Computed values

Within EV93, the (101) facet of tetragonal F1 Se1 Y1 (P4/nmm, no. 129) (10.1 Å thin film) is found to have a VBM depth below vacuum of 4.1 eV.
A Ge-on-As substitution in orthorhombic As1 Ba2 Bi1 Cd1 (Cmc2_1, no. 36) (substituted fraction x = 1/6) was studied in LDA (remark: doubtful), where its total spin magnetic moment of the cell equals 0.282 μB and its largest local spin magnetic moment μ_spin equals 0.145 μB.
A neutral missing Se atom (site 1 of 9) in trigonal Hf1 Pt4 Se9 Te1 (P3m1, no. 156) (45-site supercell, all Δμ = 0 relative to the elemental phases) was studied in r²SCAN+D3(BJ)-ATM (remark: doubtful: it includes the strain energy of another functional's geometry), where its defect formation enthalpy ΔHf equals 2.0 eV.
A neutral Sn-on-Si antisite (next to 2 C and 2 Ge) in orthorhombic ordered Sn0.5Si3.5Ge3C (Imm2, no. 44) (32-atom host supercell) was studied in HISS, where its N(E) within ~0.4 eV of EF equals 0.106 states/eV per atom.